When a sulfur vacancy in Ag2HgGeSeS3 [Cm] (4b lattice site, (x, y, z) = (0.37, 0.28, 0.25), growth limit where this defect forms most easily) is calculated with r2SCAN with HSE06 band edges (remark: further charges may be stable), the formation energy with Fermi level in mid gap is 1.16 eV.
We ran DFT-r2SCAN on K6Pb2O5(101) surface [P-1] (terminated by KPbO over O, from the bulk band edges) and found that its electron affinity is 1.1 eV.